Simulation summary

compound; symmetry; method; atomic volume [Å3/atom]
orthorhombic AgYSrTe2Se; Cmcm; r2SCAN+rVV10; 28.5
CuZr2S4; Fd-3m; DFT (r2SCAN); 20.1